DFT results

the aqueous half-reaction [TiOCl2(OH)(H2O)2]⁻ + e⁻ ⇌ [TiCl2(OH)3(H2O)]²⁻ | ωB97M-V/C-PCM//B3LYP-D4 with no outer waters and a literature proton hydration energy (remark: the same calculation in ωB97M-V/SMD missed its lab check) | standard reduction potential E° versus the standard hydrogen electrode: -0.82 V
single Au adatom at a square-microfacet (A-type) step on the Os(0001) surface | transition-state theory on PBEsol with r2SCAN+rVV10's prefactor (remark: the same calculation in r2SCAN+rVV10 missed its lab check on barriers; only a scale, as the barrier is under 3 kT) | hop frequency per pathway on the terrace at 400 °C: 8.1e+10 s⁻¹